Computed values

MACE-MPA-0 (machine-learned potential) predicts that Ba2ScO3Cl (space group P4/nmm) has an elastic stiffness constant C44 of 28.99 GPa, a Poisson's ratio (Voigt–Reuss–Hill average) of 0.268, a polycrystalline longitudinal sound velocity of 4.716 km/s, a polycrystalline transverse sound velocity of 2.654 km/s and a Debye temperature derived from elastic moduli of 326.1 K.

PBEsol gives Sn3Te2Se (space group #164) a wavenumber of the lowest-lying optical phonon at the Brillouin zone centre (negative if imaginary) of 28.76 cm⁻¹.

PBEsol predicts that ZnPt2In (space group #25) ((010) in-plane biaxial strain of -0.5%) has a wavenumber of the lowest-lying optical phonon at the Brillouin zone centre (negative if imaginary) of 42.24 cm⁻¹.

PBEsol gives NbVMo2 (space group #225) an elastic stiffness constant C44 of 63.28 GPa, a Poisson's ratio (Voigt–Reuss–Hill average) of 0.343, a polycrystalline longitudinal sound velocity of 6.142 km/s, a polycrystalline transverse sound velocity of 3.005 km/s and a Debye temperature derived from elastic moduli of 405.9 K.

r2SCAN predicts that RbNaSn2Cl6 (space group #146) has a static εr of 8.0.

PBEsol gives TaIrCoNi (space group #119) an elastic stiffness constant C12 of 221.0 GPa, an elastic stiffness constant C13 of 233.7 GPa, an elastic stiffness constant C33 of 371.8 GPa, an elastic stiffness constant C44 of 138.6 GPa, a largest local magnetic moment (spin contribution) of 0.640 μB and a Poisson's ratio (Voigt–Reuss–Hill average) of 0.325.

HSE12s gives Cd2ZnSeTe2 (space group #8) a theoretical lowest direct bandgap of 1.656 eV.

PBEsol gives K4Na2Li2TeSe3 (space group #42) a mean high-frequency relative permittivity of 4.135 and a n∞ (orientational average) of 2.034.

r2SCAN+SOC predicts that Pt2Ge2TeS (space group #4) (pressurized to 20 GPa) has a mean atomic volume of 17.0 A^3/atom.

r2SCAN predicts that Na3Li3H4At2 (space group #21) has a directionally averaged hole effective mass (harmonic mean) of 0.766 mₑ, an ω_max(Γ) of the simulation cell of 874.1 cm⁻¹ and an energy of mixing ΔE_mix (reference states: Na3H2At and Li3H2At, both in space group I4/mmm) of 0.097 meV per atom.

r2SCAN gives Mg4Te3Se (space group P-43m) an E_f of -1.15 eV per atom.

rev-vdW-DF2 gives Ti2As3S (space group #99) (remark: doubtful) a density of states within about 0.2 eV of the Fermi energy of 0.339 states/eV per atom.

AM05 gives CaAl2Te4 (space group #66) (remark: doubtful: it includes the strain energy of another functional's geometry) an E_f of -0.73 eV per atom.

r2SCAN gives Zr3Sn (space group P63/mmc) (remark: without LO-TO splitting) a highest optical phonon frequency at Γ of 203 cm⁻¹.

r2SCAN+rVV10 gives InAuCu2Sn8 (space group #139) a density of states within about 0.4 eV of the Fermi energy of 0.411 states/eV per atom.

r2SCAN gives Au2In3Sn (space group #115) an E_f of -0.26 eV per atom.

PET-OMat-S+D3(BJ) (machine-learned potential) predicts that Li3Zr3Pd2PtGa3 (space group #44) has a polycrystalline shear modulus in the Voigt-Reuss-Hill approximation of 64.66 GPa, a Hill-averaged Young's modulus of 166.3 GPa, an ω_max(Γ) of the simulation cell of 417.7 cm⁻¹, an energy of mixing ΔE_mix (reference states: LiZrPtGa and LiZrPdGa, both in space group F-43m) of -0.264 meV per atom, a Poisson's ratio (Voigt–Reuss–Hill average) of 0.286 and a polycrystalline longitudinal sound velocity of 5.116 km/s.

PBEsol gives GaAu2Cu9 (space group #164) a density of states within about 0.4 eV of the Fermi energy of 0.313 states/eV per atom, a polycrystalline shear modulus in the Voigt-Reuss-Hill approximation of 47.09 GPa, a Hill-averaged Young's modulus of 128.9 GPa, an elastic stiffness constant C11 of 244.1 GPa, an elastic stiffness constant C12 of 135.9 GPa and an elastic stiffness constant C13 of 115.0 GPa.

r2SCAN predicts that GaAl2PSb2 (space group P3m1) has a wavenumber of the lowest-lying optical phonon at the Brillouin zone centre (negative if imaginary) of 49.40 cm⁻¹, a directionally averaged lattice thermal conductivity κL at 300 K of 21.38 W/m-K, a basal-plane (⊥ c) lattice thermal conductivity at T = 300 K of 21.48 W/m-K, a κph ∥ c at 300 K of 21.20 W/m-K and a Tr(κL)/3 at 300 K with zero isotopic mass variance of 21.81 W/m-K.

r2SCAN predicts that ZrNi5 (space group Cmmm) (on the lattice of TiNi5) has a mean nearest-neighbour (NN) spacing of 2.427 Å and a mean distance d_avg of the 12 nearest atoms from the Zr site of 2.537 Å.

PBEsol predicts that SrB2PtO6 (space group #148) (+3% biaxial strain in (11-20), no Poisson relaxation) (remark: without LO-TO splitting) has a highest optical phonon frequency at Γ of 1228 cm⁻¹.

PET-OMAD-S (machine-learned potential) gives Ag2Al2SSe3 (space group #5) (+1.2% [100] uniaxial strain) an energy relative to the unstrained structure of 0.439 meV per atom and a uniaxial stress (+ tensile, − compressive) of 0.523 GPa.

PBEsol predicts that Ti2In2N (space group #166) has a density of states within about 0.2 eV of the Fermi energy of 0.539 states/eV per atom, a polycrystalline shear modulus in the Voigt-Reuss-Hill approximation of 56.66 GPa, a Hill-averaged Young's modulus of 145.7 GPa, an elastic stiffness constant C11 of 184.9 GPa, an elastic stiffness constant C12 of 39.37 GPa and an elastic stiffness constant C13 of 92.64 GPa.

rSCAN gives Sr2ZrPbO6 (space group #14) (remark: doubtful: it includes the strain energy of another functional's geometry) an E_f of -2.82 eV per atom.